HSE06 gives substitutional tellurium on the phosphorus site in a sheet of RhPCl$_{2}$ (on 1 of 9 sublattice sites) (remark: doubtful) an IP of 6.2 eV.